DFT results

amorphous In-Ga-O with In:Ga = 1:5, O atom (bonded to 3 Ga at 1.91 to 1.95 Å), quenched structure 8, no defects
functional: HSE06 on r2SCAN geometries
remark: such values missed their lab check; a learned potential made the glass
¹⁷O quadrupolar coupling constant C_Q: 6.25 MHz

amorphous In-Zn-O with In:Zn = 5:1, O atom (bonded to 3 In; 3.10 Å from the defect) at an O vacancy (charge +2; the missing O was bonded to 3 In; nearest metals In at 2.5 Å, In at 2.6 Å, In at 2.6 Å, In at 3.4 Å and In at 3.4 Å)
functional: r²SCAN
remark: such values missed their lab check; a learned potential made the glass
¹⁷O quadrupolar coupling constant C_Q: 5.94 MHz
η (EFG): 0.66

amorphous Ga-Zn-O with Ga:Zn = 1:1, O atom (bonded to 1 Ga and 2 Zn; 3.40 Å from the defect) (the lower in coupling of 2 such) at an O vacancy holding one H (charge -1; as H on metal; the missing O was bonded to 1 Ga and 3 Zn; nearest metals Zn at 1.7 Å, Ga at 1.7 Å, Zn at 1.8 Å, Zn at 2.1 Å and Zn at 3.7 Å)
functional: HSE06 on r2SCAN geometries
remark: such values missed their lab check; a learned potential made the glass; it may ionize in a larger cell; metals trap two of the electrons
¹⁷O quadrupolar coupling constant C_Q: 5.02 MHz

amorphous oxide with a metal composition of In:Ga:Zn = 2:3:1, O atom (of a hydroxyl; neighbours Ga at 1.94 Å (which has 5 O), Zn at 2.04 Å (6 O); H at 0.981 Å; 0.98 Å from the defect) at interstitial H (charge -1; as a hydroxyl; nearest metals Ga at 2.4 Å, Zn at 2.6 Å, In at 2.8 Å, Ga at 3.0 Å and Ga at 3.1 Å)
functional: HSE06 on r2SCAN geometries
remark: such values missed their lab check; a learned potential made the glass; metals trap two of the electrons, and in HSE06 such forms are almost never as stable as charge +1; includes a lasting rearrangement of the glass
¹⁷O quadrupolar coupling constant C_Q: -5.51 MHz
η (EFG): 0.61

amorphous In-Ga-Zn oxide (In:Ga:Zn = 1:4:1), O atom (of a hydroxyl; neighbours Ga at 1.89 Å (which has 5 O), Ga at 1.90 Å (4 O); H at 1.002 Å; 1.0 Å from the defect) at interstitial H (charge -1; as a hydroxyl; nearest metals Ga at 2.3 Å, Ga at 2.4 Å, Ga at 2.6 Å, Ga at 2.7 Å and Ga at 2.8 Å)
functional: HSE06 on r2SCAN geometries
remark: such values missed their lab check; a learned potential made the glass; metals trap two of the electrons, and in HSE06 such forms are almost never as stable as charge +1; includes a lasting rearrangement of the glass
¹⁷O quadrupolar coupling constant C_Q: 5.91 MHz
η (EFG): 0.43

amorphous phase of InGaZnO₄ (3 K/ps quench), O atom (bonded to 2 In, 1 Ga and 1 Zn; 3.12 Å from the defect) at an O vacancy (charge +2; the missing O was bonded to 2 Ga and 2 Zn; nearest metals Ga at 2.1 Å, Zn at 2.2 Å, Zn at 2.3 Å, Ga at 2.4 Å and In at 3.4 Å)
functional: r²SCAN
remark: such values missed their lab check; a learned potential made the glass
¹⁷O quadrupolar coupling constant C_Q: -2.47 MHz
η (EFG): 0.50

amorphous oxide with a metal composition of In:Ga:Zn = 3:2:1, O atom (neighbours Ga at 1.93 Å (which has 4 O), In at 2.18 Å (6 O), In at 2.26 Å (4 O), In at 2.27 Å (6 O); 2.56 Å from the defect) at an O vacancy (charge 0; the missing O was bonded to 2 In and 1 Ga; nearest metals In at 1.5 Å, In at 1.8 Å, Ga at 2.2 Å, In at 3.6 Å and Ga at 3.7 Å)
functional: HSE06 on r2SCAN geometries
remark: such values missed their lab check; a learned potential made the glass; the structure isn't a minimum in HSE06
¹⁷O quadrupolar coupling constant C_Q: -3.67 MHz
η (EFG): 0.86

amorphous In-Zn oxide (In:Zn = 1:5), O atom (bonded to 4 Zn; 2.97 Å from the defect) at an O vacancy holding one H (charge +1; as H on metal; the missing O was bonded to 4 Zn; nearest metals Zn at 1.9 Å, Zn at 2.0 Å, Zn at 2.1 Å, Zn at 3.1 Å and Zn at 3.1 Å)
functional: HSE06 on r2SCAN geometries
remark: such values missed their lab check; a learned potential made the glass; the sign means little, as η is near 1
¹⁷O quadrupolar coupling constant C_Q: -2.42 MHz